| Formula | System | Method | Remark | Result |
|---|---|---|---|---|
| HfS2 (P-3m1) with 2.08% of the S sites occupied by Br (6.2×10²⁰ cm⁻³) | bulk layered crystal, periodic array of neutral dopants, at the undoped r2SCAN+rVV10 lattice, no spin-orbit coupling | TASK on r²SCAN+rVV10 geometries | not checked against measurements | shift on doping of the lowest level into which the conduction band edge splits -0.080 eV; spectral weight of the lowest level into which the conduction band edge splits 27 %; shift on doping of the second-lowest level into which the conduction band edge splits -0.019 eV; spectral weight of the second-lowest level into which the conduction band edge splits 62 %; shift on doping of the third-lowest level into which the conduction band edge splits 0.136 eV; spectral weight of the third-lowest level into which the conduction band edge splits 9 % |
| I-doped 2H-MoTe2 (P63/mmc, 6.25% of Te sites substituted, 1.6×10²¹ cm⁻³) | bulk layered crystal, periodic array of neutral dopants, at the undoped r2SCAN+rVV10 lattice, site symmetry 3m, no spin-orbit coupling | r²SCAN on r²SCAN+rVV10 geometries | not checked against measurements; another form is close in energy, and other methods may prefer it; its carriers are neither clearly free nor bound; the conduction band edge is ill-defined | shift on doping of the lowest level into which the conduction band edge splits -0.527 eV; spectral weight of the lowest level into which the conduction band edge splits 35 %; shift on doping of the second-lowest level into which the conduction band edge splits 0.110 eV; spectral weight of the second-lowest level into which the conduction band edge splits 46 % |
| Si3Ge (space group P-4m2) in which Te replaces 3.12% of the Ge atoms (3.8×10²⁰ cm⁻³) | ordered alloy, periodic array of neutral dopants, at the undoped r2SCAN lattice, no spin-orbit coupling | LAK on r²SCAN geometries | not checked against measurements | shift on doping of the lowest level into which the conduction band edge splits -0.285 eV; spectral weight of the lowest level into which the conduction band edge splits 64 %; shift on doping of the second-lowest level into which the conduction band edge splits 0.186 eV; spectral weight of the second-lowest level into which the conduction band edge splits 28 % |
| 3C-SiC (F-43m) with Mg on 6.25% of the C sites (3.0×10²¹ cm⁻³) | periodic array of neutral dopants, at the undoped r2SCAN lattice, site symmetry 3m, no spin-orbit coupling | HSE06 on r²SCAN geometries | not checked against measurements; another form is close in energy, and other methods may prefer it; the conduction band edge is ill-defined | shift on doping of the lowest level into which the conduction band edge splits -0.574 eV; spectral weight of the lowest level into which the conduction band edge splits 22 %; shift on doping of the second-lowest level into which the conduction band edge splits -0.033 eV; spectral weight of the second-lowest level into which the conduction band edge splits 42 %; shift on doping of the third-lowest level into which the conduction band edge splits 0.154 eV; spectral weight of the third-lowest level into which the conduction band edge splits 30 % |
| P63mc AlN containing 1.3×10²¹ cm⁻³ of Ge_Al substitutional defects (2.78% of Al sites) | periodic array of neutral dopants, at the undoped r2SCAN lattice, no spin-orbit coupling | r²SCAN | not checked against measurements; the conduction band edge is ill-defined | shift on doping of the lowest level into which the conduction band edge splits (minority spin) -0.543 eV; spectral weight of the lowest level into which the conduction band edge splits (minority spin) 53 %; shift on doping of the second-lowest level into which the conduction band edge splits (minority spin) 0.435 eV; spectral weight of the second-lowest level into which the conduction band edge splits (minority spin) 46 % |
| hexagonal SiC (4H, P6₃mc) containing 7.6×10²⁰ S atoms/cm³ in place of 1.56% of the Si atoms | periodic array of neutral dopants, site beside 4 C (hexagonal), at the undoped r2SCAN lattice, site symmetry m, no spin-orbit coupling | LAK on r²SCAN geometries | not checked against measurements; another form is close in energy, and other methods may prefer it | shift on doping of the lowest level into which the conduction band edge splits -0.214 eV; spectral weight of the lowest level into which the conduction band edge splits 10 %; shift on doping of the second-lowest level into which the conduction band edge splits -0.021 eV; spectral weight of the second-lowest level into which the conduction band edge splits 50 %; shift on doping of the third-lowest level into which the conduction band edge splits 0.065 eV; spectral weight of the third-lowest level into which the conduction band edge splits 18 % |
| Ge (Fd-3m) with Cd on 0.781% of the Ge sites (3.4×10²⁰ cm⁻³) | periodic array of neutral dopants, at the undoped r2SCAN lattice, no spin-orbit coupling, conduction band edge taken at L | TASK on r²SCAN geometries | not checked against measurements | shift on doping of the lowest level into which the conduction band edge splits 0.025 eV; spectral weight of the lowest level into which the conduction band edge splits 74 %; shift on doping of the second-lowest level into which the conduction band edge splits 0.102 eV; spectral weight of the second-lowest level into which the conduction band edge splits 19 % |
| P63mc ZnO containing 1.2×10²¹ cm⁻³ of P_Zn substitutional defects (2.78% of Zn sites) | periodic array of neutral dopants, at the undoped r2SCAN lattice, site symmetry m, no spin-orbit coupling | HSE06 on r²SCAN geometries | not checked against measurements; another form is close in energy, and other methods may prefer it | shift on doping of the lowest level into which the conduction band edge splits -1.949 eV; spectral weight of the lowest level into which the conduction band edge splits 12 %; shift on doping of the second-lowest level into which the conduction band edge splits 0.109 eV; spectral weight of the second-lowest level into which the conduction band edge splits 82 % |
| GaP (F-43m) with C replacing 3.12% of the Ga atoms (7.7×10²⁰ cm⁻³) | periodic array of neutral dopants, at the undoped r2SCAN lattice, no spin-orbit coupling | TASK on r²SCAN geometries | not checked against measurements; the conduction band edge is ill-defined | shift on doping of the lowest level into which the conduction band edge splits (majority spin) -0.144 eV; spectral weight of the lowest level into which the conduction band edge splits (majority spin) 38 %; shift on doping of the second-lowest level into which the conduction band edge splits (majority spin) 0.034 eV; spectral weight of the second-lowest level into which the conduction band edge splits (majority spin) 42 %; shift on doping of the third-lowest level into which the conduction band edge splits (majority spin) 0.509 eV; spectral weight of the third-lowest level into which the conduction band edge splits (majority spin) 8 % |
| F-43m GaSb with [O_Sb] = 1.1×10²¹ cm⁻³ (6.25% of Sb sites) | periodic array of neutral dopants, at the undoped r2SCAN+rVV10 lattice, site symmetry 3m, no spin-orbit coupling | HSE06 on r²SCAN geometries | not checked against measurements; another form is close in energy, and other methods may prefer it; its carriers are neither clearly free nor bound; the conduction band edge is ill-defined | shift on doping of the lowest level into which the conduction band edge splits -1.151 eV; spectral weight of the lowest level into which the conduction band edge splits 50 %; shift on doping of the second-lowest level into which the conduction band edge splits 0.672 eV; spectral weight of the second-lowest level into which the conduction band edge splits 25 %; shift on doping of the third-lowest level into which the conduction band edge splits 1.157 eV; spectral weight of the third-lowest level into which the conduction band edge splits 15 % |
| GaSb (F-43m) with B replacing 3.12% of the Ga atoms (5.5×10²⁰ cm⁻³) | periodic array of neutral dopants, at the undoped r2SCAN+rVV10 lattice, no spin-orbit coupling | TASK on r²SCAN geometries | not checked against measurements | shift on doping of the lowest level into which the conduction band edge splits -0.169 eV; spectral weight of the lowest level into which the conduction band edge splits 75 %; shift on doping of the second-lowest level into which the conduction band edge splits 0.179 eV; spectral weight of the second-lowest level into which the conduction band edge splits 22 % |
| diamond (Fd-3m structure) in which nitrogen substitutes for 3.12% of the carbon atoms (5.5×10²¹ impurities per cubic centimeter) | periodic array of neutral dopants, at the undoped r2SCAN lattice, site symmetry 3m, no spin-orbit coupling | TASK on r²SCAN geometries | not checked against measurements; the conduction band edge is ill-defined | shift on doping of the lowest level into which the conduction band edge splits (minority spin) -0.491 eV; spectral weight of the lowest level into which the conduction band edge splits (minority spin) 66 %; shift on doping of the second-lowest level into which the conduction band edge splits (minority spin) 0.401 eV; spectral weight of the second-lowest level into which the conduction band edge splits (minority spin) 23 % |
| cubic SiC (3C, F-43m) with 3.12% of the silicon atoms replaced by manganese (1.5×10²¹ cm⁻³) | periodic array of neutral dopants, at the undoped r2SCAN lattice, no spin-orbit coupling | TASK on r²SCAN geometries | not checked against measurements; the conduction band edge is ill-defined | shift on doping of the lowest level into which the conduction band edge splits (majority spin) -0.612 eV; spectral weight of the lowest level into which the conduction band edge splits (majority spin) 21 %; shift on doping of the second-lowest level into which the conduction band edge splits (majority spin) 0.331 eV; spectral weight of the second-lowest level into which the conduction band edge splits (majority spin) 75 % |
| cubic SiC (3C, F-43m) with 6.25% of the carbon atoms replaced by selenium (3.0×10²¹ cm⁻³) | periodic array of neutral dopants, at the undoped r2SCAN lattice, no spin-orbit coupling | TASK on r²SCAN geometries | not checked against measurements | shift on doping of the lowest level into which the conduction band edge splits -1.450 eV; spectral weight of the lowest level into which the conduction band edge splits 32 %; shift on doping of the second-lowest level into which the conduction band edge splits 0.080 eV; spectral weight of the second-lowest level into which the conduction band edge splits 66 % |
| 2H-phase MoS2 (P63/mmc) with 2.08% Br-for-S substitution (dopant concentration 7.7×10²⁰ cm⁻³) | bulk layered crystal, periodic array of neutral dopants, at the undoped r2SCAN+rVV10 lattice, site symmetry 3m, no spin-orbit coupling | TASK on r²SCAN+rVV10 geometries | not checked against measurements; another form is close in energy, and other methods may prefer it; its carriers are neither clearly free nor bound; the conduction band edge is ill-defined | shift on doping of the lowest level into which the conduction band edge splits (majority spin) -0.352 eV; spectral weight of the lowest level into which the conduction band edge splits (majority spin) 15 %; shift on doping of the second-lowest level into which the conduction band edge splits (majority spin) -0.105 eV; spectral weight of the second-lowest level into which the conduction band edge splits (majority spin) 19 %; shift on doping of the third-lowest level into which the conduction band edge splits (majority spin) -0.023 eV; spectral weight of the third-lowest level into which the conduction band edge splits (majority spin) 58 % |
| hexagonal SiC (4H, P6₃mc) containing 3.8×10²⁰ Al atoms/cm³ in place of 0.781% of the C atoms | periodic array of neutral dopants, site beside 4 Si (quasi-cubic), at the undoped r2SCAN lattice, site symmetry 3m, no spin-orbit coupling | LAK on r²SCAN geometries | not checked against measurements; another form is close in energy, and other methods may prefer it | shift on doping of the lowest level into which the conduction band edge splits (minority spin) 0.004 eV; spectral weight of the lowest level into which the conduction band edge splits (minority spin) 88 %; shift on doping of the second-lowest level into which the conduction band edge splits (minority spin) 0.096 eV; spectral weight of the second-lowest level into which the conduction band edge splits (minority spin) 7 % |
| R3m phase of InGaZnO4 with tungsten impurities occupying 4% of the indium lattice sites (4.9×10²⁰ per cm³) | crystal with Ga and Zn in separate layers, periodic array of neutral dopants, at the undoped r2SCAN lattice, site symmetry 3m, no spin-orbit coupling | TASK on r²SCAN geometries | not checked against measurements; dopant states pin the Fermi level, so the carrier count is an estimate | shift on doping of the lowest level into which the conduction band edge splits (majority spin) -0.060 eV; spectral weight of the lowest level into which the conduction band edge splits (majority spin) 72 %; shift on doping of the second-lowest level into which the conduction band edge splits (majority spin) 0.172 eV; spectral weight of the second-lowest level into which the conduction band edge splits (majority spin) 28 % |
| As-doped InGaZnO4 (R3m, 11.1% of Zn sites substituted, 1.4×10²¹ cm⁻³) | crystal with Ga and Zn in separate layers, periodic array of neutral dopants, at the undoped r2SCAN lattice, site symmetry 1, no spin-orbit coupling | TASK on r²SCAN geometries | not checked against measurements; another form is close in energy, and other methods may prefer it | shift on doping of the lowest level into which the conduction band edge splits -1.980 eV; spectral weight of the lowest level into which the conduction band edge splits 12 %; shift on doping of the second-lowest level into which the conduction band edge splits 0.132 eV; spectral weight of the second-lowest level into which the conduction band edge splits 84 % |
| diamond-cubic Ge (Fd-3m) with 3.12% of its atoms replaced by V (1.4×10²¹ cm⁻³) | periodic array of neutral dopants, at the undoped r2SCAN lattice, no spin-orbit coupling, conduction band edge taken at L | r²SCAN | not checked against measurements | shift on doping of the lowest level into which the conduction band edge splits (majority spin) 0.076 eV; spectral weight of the lowest level into which the conduction band edge splits (majority spin) 63 %; shift on doping of the second-lowest level into which the conduction band edge splits (majority spin) 0.566 eV; spectral weight of the second-lowest level into which the conduction band edge splits (majority spin) 12 % |
| In2O3 (cubic, Ia-3) with a substitutional Pb content of 4.8×10²⁰/cm³ (1.56% of In lattice sites) | periodic array of neutral dopants, site beside 6 O, at the undoped r2SCAN lattice, site symmetry 2, no spin-orbit coupling | LAK on r²SCAN geometries | not checked against measurements; another form is close in energy, and other methods may prefer it | shift on doping of the lowest level into which the conduction band edge splits -0.156 eV; spectral weight of the lowest level into which the conduction band edge splits 91 %; shift on doping of the second-lowest level into which the conduction band edge splits 1.142 eV; spectral weight of the second-lowest level into which the conduction band edge splits 8 % |
| 2H-MoTe2 (P63/mmc) with Br on 1% of the Te sites (2.6×10²⁰ cm⁻³) | bulk layered crystal, periodic array of neutral dopants, at the undoped r2SCAN+rVV10 lattice, site symmetry m, no spin-orbit coupling | LAK on r²SCAN+rVV10 geometries | not checked against measurements; another form is close in energy, and other methods may prefer it | shift on doping of the lowest level into which the conduction band edge splits (majority spin) -0.011 eV; spectral weight of the lowest level into which the conduction band edge splits (majority spin) 82 %; shift on doping of the second-lowest level into which the conduction band edge splits (majority spin) 0.069 eV; spectral weight of the second-lowest level into which the conduction band edge splits (majority spin) 12 % |
| I-doped InGaZnO4 (R3m, 6.25% of O sites substituted, 3.1×10²¹ cm⁻³) | crystal with Ga and Zn in separate layers, periodic array of neutral dopants, site beside 1 Ga and 3 Zn, at the undoped r2SCAN lattice, no spin-orbit coupling | LAK on r²SCAN geometries | not checked against measurements; the structure may be peculiar to so small a cell; its carriers are neither clearly free nor bound; the conduction band edge is ill-defined | shift on doping of the lowest level into which the conduction band edge splits -0.231 eV; spectral weight of the lowest level into which the conduction band edge splits 78 %; shift on doping of the second-lowest level into which the conduction band edge splits 2.184 eV; spectral weight of the second-lowest level into which the conduction band edge splits 10 % |
| SiGe (F-43m) with V on 1.56% of the Si sites (3.7×10²⁰ cm⁻³) | ordered alloy, periodic array of neutral dopants, at the undoped r2SCAN lattice, no spin-orbit coupling | TASK on r²SCAN geometries | not checked against measurements | shift on doping of the lowest level into which the conduction band edge splits (majority spin) -0.010 eV; spectral weight of the lowest level into which the conduction band edge splits (majority spin) 69 %; shift on doping of the second-lowest level into which the conduction band edge splits (majority spin) 0.129 eV; spectral weight of the second-lowest level into which the conduction band edge splits (majority spin) 13 %; shift on doping of the third-lowest level into which the conduction band edge splits (majority spin) 0.239 eV; spectral weight of the third-lowest level into which the conduction band edge splits (majority spin) 13 % |
| Re-doped InGaZnO4 (R3m, 11.1% of Zn sites substituted, 1.4×10²¹ cm⁻³) | crystal with Ga and Zn in separate layers, periodic array of neutral dopants, at the undoped r2SCAN lattice, site symmetry 1, no spin-orbit coupling | TASK on r²SCAN geometries | not checked against measurements; another form is close in energy, and other methods may prefer it | shift on doping of the lowest level into which the conduction band edge splits (majority spin) -1.016 eV; spectral weight of the lowest level into which the conduction band edge splits (majority spin) 17 %; shift on doping of the second-lowest level into which the conduction band edge splits (majority spin) 0.043 eV; spectral weight of the second-lowest level into which the conduction band edge splits (majority spin) 81 % |